Simulation summary

According to DFT (r2SCAN), AlTa2ScB4 (space group P63/mmc, hexagonal) has a net magnetic moment μ of 0.0 μB per atom.

According to DFT (r2SCAN), an Al2TaMg(102) slab (space group P4/mmm, tetragonal) has a vacuum work function of 4.1 eV.

At the DFT (r2SCAN) level, Hf3ScN4Te2 (space group P-3m1, trigonal) shows a calculated density of 8.92 g/cm³, an E_coh of 6.32 eV per atom and a total density of states (TDOS) at EF of 0.12 per eV per atom.

At the DFT (r2SCAN) level, VSn2La12NaO24 (space group R3, rhombohedral) shows a bulk modulus K of 114 GPa.

At the r²SCAN+rVV10 level, a Bi2Tl(21-30) slab (space group P6/mmm, hexagonal) shows a vacuum work function of 3.9 eV.

At the the study of doping limits (r²SCAN, against HSE06's band edges) level, PdCs2S (space group Cmcm, orthorhombic) shows an EF − EV at the p-type doping limit of -1.80 eV and an n-type doping limit (E_CBM − EF) of 0.58 eV.

At the DFT (r2SCAN) level, ReLuC2 (space group P63/mmc, hexagonal) shows a net magnetic moment μ of 0.0 μB per atom.

According to DFT (r2SCAN), InMo6Ta6Mg4GeC9 (space group C2/m, monoclinic) has a calculated E_gap of 0.0 eV.